First-principles data

We ran GGA-PBEsol on ordered In₀.₂₅Ga₀.₇₅(100) in I4/mmm (film thickness 10.2 Å) and found that its workfunction is 4.21 eV.

When Zr₂PdH₂(100) in I4/mmm (film thickness 6.3 Å) is calculated with HSE12s+SOC, the workfunction is 3.95 eV.

When FeAuSb₄(110) in P2/m (film thickness 12.5 Å) is calculated with r²SCAN, the workfunction is 4.72 eV.

We ran rev-vdW-DF2 on a (100)-cut slab of SrAg₂GaS₄ (approximately 10 Å thick, indexed in the unit cell of the ordered structure) and found that its workfunction is 6.14 eV.

We ran DFT-LDA on the (11-20) surface of YZrB4 in P6/mmm (9.6 Å film) and found that its workfunction is 3.27 eV.

We ran GGA-PBEsol on MoNiB₂(010) in P2₁/m (film thickness 12.1 Å) and found that its workfunction is 5.01 eV.

When Ni₄InSb(010) in Cmcm (film thickness 8.7 Å) is calculated with v2-sregTM, the workfunction is 4.11 eV.

When ZrTiAg(100) in I4mm (film thickness 9.3 Å) is calculated with HSE, the workfunction is 3.35 eV.